ordered GaP0.2As0.8 in Imm2, (100) face, 7.9 Å film by PBEsol+D3(BJ) (remark: doubtful: it includes the strain energy of another functional's geometry) → surface energy 1.04 J/m²